First-principles data

Si (silicon) in Fd-3m, ordered Al-for-Si substitution (1 per 16 Si sites), cell formula Si₁₅Al, SG F-43m, charge 0 by r2SCAN (remark: good to about 1 Å³) => volume change per Al atom (from the pure host) 5.6 Å³